DFT results

r²SCAN + Landauer transport run on the asymmetric 51.7° grain boundary (6 -8 5)/(2 0 -1) (Σ25) in L12 Al3Sc (remark: this method missed its lab check on pure metals' clean boundaries) finished: resistance-area product = 2.05 fΩ m², average reflection probability R for electrons incident from the (6 -8 5) grain = 52.7 %, average reflection probability R for electrons incident from the (2 0 -1) grain = 54.6 %, Landauer conductance per unit area = 0.2618 ×10¹⁵ S/m²